Task: estimate the r2SCAN+rVV10 result for a free-standing (010) film of 6 cation layers cut from monoclinic (P21/c) ZrO2 (with 1 × (O replaced by NH) on each face per 27 Å² cell) (remark: not checked against measurements).
Answer: mean cation Bader charge QB in cation layer 1 from the surface, averaged over the upper and lower faces 2.59 e, mean cation Bader charge QB in cation layer 2 from the surface, averaged over the upper and lower faces 2.66 e and mean cation Bader charge QB in cation layer 3 from the surface, averaged over the upper and lower faces 2.67 e

Q: What does r2SCAN+rVV10 give for a free-standing (010) film of 12 cation layers cut from monoclinic (P21/c) HfO2 (bare) (remark: not checked against measurements)?
A: The mean cation Bader charge QB in cation layer 1 from the surface, averaged over the upper and lower faces is 2.61 e, the mean cation Bader charge QB in cation layer 2 from the surface, averaged over the upper and lower faces is 2.64 e, the mean cation Bader charge QB in cation layer 3 from the surface, averaged over the upper and lower faces is 2.65 e, the mean cation Bader charge QB in cation layer 4 from the surface, averaged over the upper and lower faces is 2.65 e, the mean cation Bader charge QB in cation layer 5 from the surface, averaged over the upper and lower faces is 2.65 e and the mean cation Bader charge QB in cation layer 6 from the surface, averaged over the upper and lower faces is 2.65 e.

Task: estimate the r2SCAN+rVV10 result for a slab model of the orthorhombic Pca21 Hf0.5Zr0.5O2 (111) surface (free-standing, 5 cation layers) (1 H2O adsorbed for every 45 Å² of each face, alternately stacked Hf and Zr planes, polar direction parallel to c) (remark: not checked against measurements).
Answer: cation Bader charge averaged over cation layer 1 (layer 1 at the positive polar face) 2.65 e, cation Bader charge averaged over cation layer 2 (layer 1 at the positive polar face) 2.67 e, cation Bader charge averaged over cation layer 3 (layer 1 at the positive polar face) 2.67 e, cation Bader charge averaged over cation layer 4 (layer 1 at the positive polar face) 2.67 e and cation Bader charge averaged over cation layer 5 (layer 1 at the positive polar face) 2.66 e